First-principles data

- Cd2As2O7 in P-1: PBEsol polycrystalline P-wave velocity 5.002 km s⁻¹, aggregate shear-wave velocity V_S 2.402 km s⁻¹, Debye characteristic temperature from elastic data 334.9 K
- ordered Al₀.₆₂₅Ga₀.₃₇₅Sb₀.₅As₀.₅ in No. 8: r2SCAN polycrystalline P-wave velocity 4.851 km s⁻¹, aggregate shear-wave velocity V_S 2.802 km s⁻¹, Debye characteristic temperature from elastic data 310.4 K